[PBEsol] AlAu [P21/m, monoclinic], C at a vacancy of Au near Au on Al's site, replacing one 2e Al atom whose nearest neighbor is Au at 2.59 Å, cell with β = 92° (remark: not checked against measurements; may depend on the cell's size): formation energy relative to that of interstitial C next to a vacancy of Al, vacancy on the 2e Al site whose nearest neighbor is Au at 2.59 Å = -0.74 eV